RPBE//r2SCAN+rVV10 run on Ge(100)-(2×1) passivated with one H per dimer atom, in which 0.8 H/nm² have been swapped for F, removal of one surface atom as GeF(g), surface unit cell of 1.28 nm² (remark: not checked against measurements; an upper bound) finished: ΔE_rem (minimum over sites found, any ligands supplied by the surface) = 3.73 eV
r2SCAN+rVV10//rev-vdW-DF2 run on the reaction Ni(CH2CHCH2)(Cp)* → Ni(CH2CHCH)(Cp)* + H* on Ni-terminated δ-Ni2Si(100) (axes b < a < c) precovered with 2.9 N(CH3)2 per nm², 1.05 nm² cell (remark: the same calculation in rev-vdW-DF2 missed its lab check on clean surfaces' barriers; the layer rearranges into a higher form than its reference, and a lower one may exist; an adsorbate's ring lies on the surface, and has nearly left its metal; the surface itself rearranges) finished: forward activation barrier from the adsorbed reactant = 0.74 eV
HISS run on O vacancy with added H and F near the interface of GeO2 on Ge(001), d_int = 0.4 Å (in a-GeO2, from interface #1) (remark: one site in one model; not checked against measurements) finished: ΔEb (positive if bound) vs. free H and F atoms, charge +2 in both initial and final states = 7.66 eV, ΔEb (positive if bound) vs. free H and F atoms, charge +1 in both initial and final states = 6.33 eV, ΔEb (positive if bound) vs. free H and F atoms, charge 0 in both initial and final states = 7.08 eV, binding energy (positive if bound) relative to a free H atom and a free F atom (Fermi level at the VBM of Ge) = 7.38 eV, binding energy (positive if bound) relative to a free H atom and a free F atom (Fermi level at mid-gap of Ge) = 7.08 eV, binding energy (positive if bound) relative to a free H atom and a free F atom (Fermi level at the CBM of Ge) = 7.08 eV
r²SCAN run on monolayer of Al2SeTe2 adopting the α-In2Se3 structure, layer sequence Te–Al–Se–Al–Te from top to bottom, in a form with sixfold metals and the middle anion centred (AbCaB), on its own relaxed lattice (remark: not checked against measurements) finished: energy relative to the polar phase = 581.64 meV per 5-atom cell
RPBE//rev-vdW-DF2 run on MoCl5* → MoCl4* + Cl* on Mo(110) already carrying 14.3 × 10¹⁴ Al adatoms/cm², 1.12 nm² surface supercell (remark: it may split as it lands; the top lies below the separated reactants or products) finished: forward activation barrier from the adsorbed reactant = -0.01 eV
ωB97M-V//ωB97X-D3(BJ) run on gaseous Mn(OH)(Me-amd), name: (N,N'-dimethylacetamidinato)(hydroxo)manganese (remark: spin-contaminated) finished: weight of N-centered 2p orbitals in the vertical-ionization hole orbital = 85 %, weight of H-centered 1s orbitals in the vertical-ionization hole orbital = 10 %, √⟨r²⟩ of the orbital emptied upon vertical ionization = 1.8 angstrom
r²SCAN run on AlN2Ti (I41/amd), P at a vacancy trap on the Ti sublattice, P coordinated to 3 N, one Al atom shifted from its own site onto the Ti sublattice (remark: not checked against measurements; the small cell strains the interstitial, raising its energy; the lone vacancy reconstructs, with one Al atom moved from its own site to a site of Ti) finished: vacancy trapping energy of interstitial phosphorus neglecting zero-point energy (positive when trapping is favorable) = 3.47 eV, vacancy trapping energy of interstitial phosphorus with zero-point correction (positive when trapping is favorable) = 3.49 eV
r²SCAN run on monoclinic HfO2, Ca–N defect pair (Ca(Hf)–N(O)), charge +3, at a 3-fold site of O, C1 symmetry, local vibrational mode: the 2nd highest of 2 (remark: the structure may be metastable in r2SCAN; may lie within the host's longitudinal optical band) finished: KE(defect N)/KE(mode) = 0.60, fractional contribution to the kinetic energy of the mode from one oxygen atom located 1.39 Å from the defect nitrogen = 0.19, fractional contribution to the kinetic energy of the mode from one oxygen atom located 1.42 Å from the defect nitrogen = 0.11, fractional contribution to the kinetic energy of the mode from one oxygen atom located 1.46 Å from the defect nitrogen = 0.03
PBEsol run on MoSi2 (I4/mmm), Si_Mo–V_Mo defect complex (remark: the same calculation in r2SCAN missed its lab check on diffusion in compounds; a lower path may exist) finished: basal-plane migration energy = 4.31 eV, basal-plane migration barrier relative to the lowest metastable state on the path = 3.95 eV, c-axis migration barrier = 6.53 eV
r²SCAN run on zinc-blende InP, Be–Si defect pair (Be(In)–Si(In)), charge 0, Cs symmetry, atom: the defect's Be, with 4 P as neighbours (remark: further local modes may be missing; the cell may be too small) finished: on-site force constant along the stiffest axis (all other atoms fixed) = 6.52 eV/Å², self-force constant along the middle principal axis with the rest of the lattice frozen = 5.57 eV/Å², smallest eigenvalue of the on-site force-constant matrix with all other atoms held fixed = 3.56 eV/Å²
r2SCAN+rVV10 run on OH-terminated amorphous InGaZnO4 (6.9 OH nm⁻²), surface O atom (bonded to H and Ga, and to Hf of the adsorbate; 0.9 Å below the adsorbate-free surface's top heavy atom) beside intact adsorbed Hf(NEtMe)4, areal coverage of 0.43 per square nanometer (remark: one small patch, and a learned potential made the glass; the surface is metastable, as it has a lower form; at best metastable, as a reacted form is lower) finished: d_O-H = 0.96 angstrom, d_O-Ga = 1.98 angstrom, length of the O-Hf bond to the adsorbed species = 2.19 angstrom
PBEsol on HSE06 geometries run on SiO2/GaN(1-100) interface, N vacancy (charge +3; 0.6 Å into the GaN from the interface; nearest its centre are O at 0.3 Å, Ga at 2.0 Å and Ga at 2.0 Å) in a stack (remark: atoms' shifts narrowly missed their lab check; one small model of the interface; includes a wider rearrangement of the stack; atoms move off their sites) finished: defect-induced Ga 2p BE shift in the initial-state approximation (one atom, 3.1 Å from the defect center) = 1.44 eV, defect-induced initial-state N 1s binding-energy shift averaged over 2 atoms 3.1 Å from the defect center (lower-valued of 2 site types at that distance) = 1.14 eV, defect-induced initial-state N 1s binding-energy shift for one atom 3.1 Å from the defect center (higher-valued of 2 site types at that distance) = 1.35 eV, defect-induced N 1s BE shift in the initial-state approximation (one atom, 3.2 Å from the defect center) = 0.93 eV, defect-induced O 1s BE shift in the initial-state approximation (one atom, 3.2 Å from the defect center) = 2.61 eV, defect-induced initial-state N 1s binding-energy shift for one atom 3.3 Å from the defect center (3rd highest value among 3 site types at that distance) = 0.87 eV
rev-vdW-DF2//r2SCAN+rVV10 run on amorphous HfOF2, reaction Hf* + CO(g) → Hf(CO)* at a top Hf atom (originally bonded to 6 F), 1.39 nm² cell (remark: not checked against measurements; a state may be metastable; one site of one small amorphous model) finished: reaction energy of the ligand's uptake = -0.22 eV
r2SCAN with a full core hole run on amorphous mixed oxide of indium, gallium and zinc in the atomic proportions 1:1:2, O atom (neighbours Zn at 1.88 Å (which has 3 O), Zn at 1.99 Å (4 O), In at 2.25 Å (6 O), In at 2.53 Å (5 O); 2.4 Å from the defect) at an O vacancy (charge +2; the missing O was bonded to 1 Ga and 3 Zn; nearest metals Zn at 2.1 Å, Zn at 2.3 Å, Ga at 2.9 Å, Zn at 2.9 Å and Zn at 3.4 Å), 1 eV line broadening, absolute energy scale set by the measured peak of ZnO (remark: not checked against measurements; a learned potential made the glass) finished: O K-edge absorption cross section at the 1st of 3 peaks = 1.31 Mb, X-ray absorption cross-section σ at the 2nd of 3 O K-edge peaks = 0.80 Mb, photoabsorption cross-section σ at the 3rd of 3 O K-edge peaks = 0.42 Mb
r2SCAN+rVV10 on r2SCAN geometries run on an extra Pd atom in amorphous Si3N4, mean over cells' lowest sites (remark: not checked against measurements; a learned potential made the glass; the guest binds to a flaw of the glass in some cells; charge or spin leaves the guest in some cells) finished: (0/−1) thermodynamic transition level above the valence band edge = 2.27 eV
PBE0-D3(BJ)/SMD//B3LYP-D4 run on HCl + Sn(OH)3(NHSnF3) → SnF3Cl + Sn(OH)3(NH2) (in water), solutes in molecular (undissociated) form, 1 M in pure water, implicit solvation only (remark: checked against only a few measurements) finished: ΔG_rxn at 25 °C = -49.8 kJ mol⁻¹
ωB97M-V//ωB97X-D3(BJ) run on gas-phase abstraction Cu(P(CH3)3)Cp + O → Cu(P(CH2)(CH3)2)Cp + OH (remark: this method missed its lab check on transition metals' reaction enthalpies) finished: enthalpy change of the reaction at 298 K = -8.1 kJ mol⁻¹, ΔG_rxn (100 °C, 1 bar) = -22.3 kJ mol⁻¹, ΔG_rxn (200 °C, 1 bar) = -26.3 kJ mol⁻¹, ΔG_rxn (300 °C, 1 bar) = -30.5 kJ mol⁻¹, ΔG_rxn (400 °C, 1 bar) = -34.7 kJ mol⁻¹
HISS run on N interstitial near the amorphous SiO2/amorphous InGaZnO4 interface, 1.8 Å into the amorphous InGaZnO4 from interface 2, bonded to 1 Ga + 2 O at charge +3, bonded to 1 In + 1 O + 1 Si + 1 Zn at charge -1 (remark: one site in one model; not converged with the cell's size; the same calculation in HSE06 missed its lab check) finished: (+3/+2) charge transition level above the a-InGaZnO4 VBM = 1.49 eV, (+2/+1) charge transition level above the a-InGaZnO4 VBM = 2.19 eV
transition-state theory on r2SCAN+rVV10 run on amorphous Si3N4 functionalized with NH2 (4.3/nm²) and NH (4.3/nm²), etch step (*N)2SiF2 + HF(g) → (*N)SiF3 + *NH (HF breaking the Si-N back bond; once the site has reacted with 1 HF), Si center, neighbors before reaction F (1.59 Å), F (1.61 Å), N (1.73 Å) and N (1.75 Å), scission of the 1.73 Å bond, 1.16 nm² cell (remark: this method missed its lab check on barriers; a proton is already shared or passed in the adsorbed state; its edge-sharing tetrahedra may be unusually reactive; one patch of a glass that a learned potential made; one site of one small amorphous model; the surface is metastable, as it has a lower form) finished: common logarithm of the rate coefficient in s⁻¹ for crossing the barrier from the adsorbed state at 25 °C = -12.0, common logarithm of the rate coefficient in s⁻¹ for crossing the barrier from the adsorbed state at 250 °C = -1.2, common logarithm of the rate coefficient in s⁻¹ for crossing the barrier from the adsorbed state at 600 °C = 4.5
PBEsol on r2SCAN geometries run on Ti2N (P42/mnm), K on Ti's site (remark: not checked against measurements) finished: solution energy of K relative to bulk K and bulk Ti = 6.84 eV
RPBE//r2SCAN+rVV10 run on OH-terminated amorphous SiO2 (4.1 OH nm⁻²), reaction O-H* + O-Al(NMe2)2* → (O)2Al(NMe2)* + HNMe2 (later ligand exchange; following O-H* + Al(NMe2)3 → O-Al(NMe2)2* + HNMe2; the grafted Al is bonded to one O and one OH of the surface), 1.45 nm² surface cell (remark: r2SCAN+rVV10 missed its lab check on barriers; may be largely strain; one patch of a glass that a learned potential made; the path ends above the lowest product, and the step's own rise may be far lower) finished: maximum rise in energy from any state to a later one on the full reaction and desorption profile = 1.10 eV
r²SCAN run on non-crystalline In-Zn oxide of metal composition In:Zn = 2:1, In atom (with a share of the trapped electrons; neighbours O at 2.20, 2.22, 2.23 and 2.40 Å; nearest metal In at 2.94 Å; 3.37 Å from the defect) at interstitial H (charge -1; as a hydroxyl; nearest metals In at 2.4 Å, In at 2.7 Å, In at 2.7 Å, In at 3.3 Å and In at 3.4 Å) (remark: a learned potential made the glass; it may ionize in a larger cell; metals trap two of the electrons, and in HSE06 such forms are almost never as stable as charge +1) finished: sphere-projected s population difference for the same atom (defective minus defect-free) = 0.13
PBEsol with a finer k-mesh on r2SCAN+rVV10 geometries run on a shorted capacitor of wurtzite AlN (0001) between Pt(111) electrodes, 8 cation planes thick, fcc Pt strained to fit the film, abrupt single-domain model, with 1/3 H added for each outermost cation at its top interface, at the top electrode (remark: the same calculation in r2SCAN+rVV10 missed its lab check; an electrode reconstructed; includes any change in the interface's bonding) finished: Φn(P away from electrode) − Φn(P toward electrode) = 0.05 eV
harmonic transition-state theory on r2SCAN+rVV10//rev-vdW-DF2 run on reaction RhCp(CO)2* → RhCp(CO)* + CO* on Rh(211) precovered with 7.9 O per nm², 1.78 nm² surface supercell (remark: the same calculation in rev-vdW-DF2 missed its lab check on clean surfaces' barriers; the barrier may be too high, as the path starts above the reactants' lowest state; the layer rearranges into a higher form than its reference, and a lower one may exist; the slab's lower magnetic state isn't used; may be too fast, as any rise to the separated fragments isn't counted) finished: log10 of the reactive sticking coefficient at 300 °C, neglecting site blocking by the layer = 0.0